DFT results

[HSE06] diamond cubic elemental silicon, Pt_Si-Na_i complex, charge 0, spin 1/2, about C1 symmetry, nucleus: Si with 1 Pt at 2.33 Å and 3 Si at 2.33 to 2.38 Å, 2.33 Å from the atom with the most spin (remark: the ground state is unsure; the isotropic part lacks core polarization): smallest-magnitude principal value of the ²⁹Si hyperfine tensor = -46.3 MHz, intermediate-magnitude principal value of the ²⁹Si hyperfine tensor = -48.2 MHz, ²⁹Si HF tensor principal value A_ii (largest in magnitude) = -98.1 MHz
[HSE06] 3C-carborundum, Rh_Si center, 3C polytype, charge 0, spin 1/2, about C3v symmetry, nucleus: Si with 4 C at 1.86 to 1.89 Å, 3.1 Å from the atom with the most spin, mean of 3 alike (remark: the isotropic part lacks core polarization): smallest-magnitude principal value of the ²⁹Si hyperfine tensor = 12.7 MHz, intermediate-magnitude principal value of the ²⁹Si hyperfine tensor = 13.5 MHz, ²⁹Si HF tensor principal value A_ii (largest in magnitude) = 14.2 MHz